First-principles data

Within SevenNet-l3i5 (machine-learned potential), a (100)-oriented surface of tetragonal WFe2Ni (I-4m2) (5.4 Å slab) is found to have an E_surf of 3.23 J m-2. Within r²SCAN, the (110) surface of Hf3GaN (Cmcm) (6.4 Å film) is found to have an E_surf of 2.30 J m-2. A (11-20)-oriented surface of hexagonal HfTe (P-6m2) (5.5 Å slab) was studied in PET-OMat-S (machine-learned potential), where its E_surf equals 0.79 J m-2. A (100)-oriented surface of orthorhombic Au2Ag (Pnma) (5.8 Å slab) was studied in LDA (remark: doubtful: it includes the strain energy of another functional's geometry), where its E_surf equals 1.40 J m-2. Within r²SCAN, a (110)-oriented surface of tetragonal TaMo (I4/mmm) (11.2 Å slab) is found to have an E_surf of 3.49 J m-2. Experimentally, CdO (Fm-3m) has a mean surface energy of 0.5 J/m² (rough surface enthalpy from heat of dissolution of powder, heat of solution calorimetry). A (111)-oriented surface of cubic CdO (Pm-3n) (3.6 Å slab) was studied in N12, where its E_surf equals 0.49 J m-2. The (100) surface of Ti4MoC4 (I4/m) (13.5 Å film) was studied in SG4 (remark: doubtful: it includes the strain energy of another functional's geometry), where its E_surf equals 2.84 J m-2. The (11-20) surface of KHS (R3m) (9.8 Å film) was studied in r²SCAN, where its E_surf equals 0.25 J m-2. A (110)-oriented surface of cubic Cs2NaCrF6 (Fm-3m) (6.1 Å slab) was studied in LDA+U (remark: doubtful: it includes the strain energy of another functional's geometry), where its E_surf equals 0.56 J m-2. Within GGA-PBEsol, the (11-20) surface of Ca3SeC3 (P-6m2) (8.1 Å film) is found to have an E_surf of 0.79 J m-2. Within GGA-PBEsol, a (010)-oriented surface of monoclinic LaSeO3F (P2_1/m) (14.7 Å slab) (remark: doubtful: the cells may differ in a second way, such as a distortion that only some of them made, so their differences needn't come from the stated change) is found to have an E_surf of 0.36 J m-2. The (001) surface of Ti2As (I4/mmm) (21.1 Å film) was studied in r²SCAN, where its E_surf equals 1.68 J m-2. Within PBEsol+SOC, a (11-20)-oriented surface of rhombohedral SrCrF6 (R-3m) (3.6 Å slab) (remark: doubtful: it includes the strain energy of another functional's geometry) is found to have an E_surf of 0.22 J m-2. Within HSE06, a (100)-oriented surface of tetragonal BaAg2InSe4 (I-42m) (3.6 Å slab) (remark: doubtful: it includes the strain energy of another functional's geometry) is found to have an E_surf of 0.32 J m-2. A (10-10)-oriented surface of hexagonal Ti3Cu4Ge2 (P-62m) (15.9 Å slab) was studied in r2SCAN+rVV10 (remark: doubtful: it includes the strain energy of another functional's geometry), where its E_surf equals 2.29 J m-2. A (311)-oriented surface of gamma′-TaCo3 (4.3 Å slab) was studied in r²SCAN (remark: doubtful: it includes the strain energy of another functional's geometry), where its E_surf equals 2.80 J m-2.